At the PBEsol on rescaled r²SCAN geometries level, migration of the phosphorus interstitial in Al3Ni2 (space group P-3m1, #164) (in its equilibrium configuration P kicks out a host Al atom and occupies its site) (remark: not checked against measurements) shows a migration barrier for 3D diffusion without ZPE correction of 2.69 eV and an activation energy for three-dimensional migration including r2SCAN zero-point energy of 2.67 eV.

According to PBEsol, the band of the N-H stretch of NH bonded to N and two Ru (one mode per cell) at the reacting site after the step N2H4 → NHNH2* + H* (N2H4 dissociates at a bond to H) on clean Ru(0001) (1.0 nm² surface cell) (remark: not checked against measurements; the product may have lower forms) has a surface-normal component of the infrared intensity per cell of 2.3 km/mol.

According to r2SCAN, Ga-vacancy defect near the interface of a pseudomorphically strained Al0.25Ga0.75N epilayer on GaN(0001) (in GaN, 6.2 Å from interface 1 (GaN (0001), Ga face, against Al0.25Ga0.75N), 4 N neighbours) (remark: one site in one model; the defect moves or rebonds away from this site; the same calculation in HSE06 missed its lab check) has an effective electron correlation energy, U_eff, of the defect in charge state +3 of 0.73 eV.

According to B3LYP-D4/C-PCM with no outer waters, [VO(C4H4O6)(OH)(H2O)2](aq) (distorted octahedral, singlet, ligand bound by 1 alcohol O and 1 carboxyl O, protonated at alcohol O and carboxyl O; ligand, in any protonation state: L-tartrate) has a bond length from V to the ligand's alcohol O of 1.806 Å, a bond length r(V–O) to the ligand's carboxyl group of 1.989 Å, a V–O(oxo) bond distance of 1.575 Å, a r(V-OH) of 1.789 Å, a shortest V–OH2 bond length of 2.094 Å and a max. vanadium–water bond length r(V–Ow) of 2.506 Å.

At the r²SCAN on r²SCAN+rVV10 geometries level, the reaction Si-CH3 + CH3OH → Si-OCH3 + CH4 of one molecule with one Si-CH3 bond in organosilicate glass (SiCOH) with one methyl group to each Si (modelled as Si22C22O33H66) (lowest found in a search over such bonds) (remark: barely checked against measurements; the glass is a bond-switching model; probably about 0.2 eV too low, to judge by coupled cluster on molecules) shows a transition-state energy relative to the gas-phase molecule and pristine glass of 1.77 eV.

At the rev-vdW-DF2 level, atomic Cl adsorbed on Si-terminated CoSi2(111) precovered with 4.0 (Cp) per nm² (supercell area of 1.49 nm²) (remark: the surface itself rearranges; the layer rearranges into a lower form than its reference) shows a net charge of the adsorbed species by Bader analysis of -0.72 e, a ΔΦ_ads of 0.04 eV and a largest harmonic frequency of the adsorbed species of 262 cm^-1.

At the HSE06 level, the Y_Al–H_i pair in alpha-Al2O3 (charge 0, spin 1/2, about C1 symmetry, nucleus: O with 3 Al at 1.83 to 1.96 Å, 1 H at 2.00 Å and 1 Y at 2.07 Å, 2.0 Å from the atom with the most spin) (remark: this charge is never the stable one) shows a Np↑ − Np↓ in the atom's PAW sphere of 0.037 electrons.

At the LDA level, Pca2₁ Hf0.5Zr0.5O2 with 3.12% Zn on cation sites, compensated by vacancies on 1.56% of O sites (εxx = εyy = 0% referred to the polar phase's (001) plane, this phase's own lowest-energy orientation, one SQS realization, Zr16Hf15ZnO63) (remark: not checked against measurements) shows a relative energy with respect to the ferroelectric Pca2_1 film of 0.0 meV per formula unit.

According to HISS + one-dimensional multiphonon theory with HSE06 coupling, the point defect C_O in wurtzite ZnO (total magnetic moment 3 μB for q = +1 and 2 μB for q = 0) (remark: one charge is never the lowest (negative U); the carrier changes its orbital on the way; such values missed their lab check badly, and real capture can be far faster) has a hole capture cross section by direct multiphonon emission at room temperature for the defect in charge state 0 of 4.8e-18 cm².

According to r²SCAN ΔSCF, a Zn atom (neighbours O at 1.90, 1.95, 2.04 and 2.09 Å; nearest metal Zn at 2.98 Å) in amorphous In-Ga-Zn oxide (In:Ga:Zn = 1:1:4) (defect-free, quenched sample 6) (remark: not checked against measurements; a learned potential made the glass) has a core-electron binding energy shift ΔCEBE of Zn 2p from the Zn mean in the defect-free film of 0.11 eV.

At the LAK on r²SCAN geometries level, an In atom (with a share of the trapped electrons; neighbours O at 2.16, 2.19, 2.24, 2.28 and 2.30 Å; nearest metal In at 3.06 Å; 2.09 Å from the defect) at an O vacancy with one H 2.8 Å away (charge -1; as H on metal; the missing O was bonded to 4 In; the metals nearest to the vacant site are In at 1.8 Å, In at 2.1 Å, In at 2.1 Å, In at 2.6 Å and In at 3.7 Å) in amorphous In2O3 (a-In2O3) (remark: such values missed their lab check, which had only other elements; a learned potential made the glass; it may ionize in a larger cell; metals trap two of the electrons, and in HSE06 such forms are almost never as stable as charge +1) shows a C_Q(¹¹⁵In) of 142 MHz and an asymmetry parameter η of the electric field gradient tensor of 0.53.

At the PBE0-D3(BJ)/SMD//B3LYP-D4 with no outer waters level, [Co(H2O)6]²⁺ + C7H5N2⁻ = [Co(C7H6N2)(OH)(H2O)3]⁺ + 2 H2O (aqueous) (ligand, in any protonation state: benzimidazole) (remark: the same calculation in ωB97M-V/SMD missed its lab check; the method's mean absolute error on like measurements is 10.0 log units) shows a log10 of the complex formation constant at 25 °C of 10.7.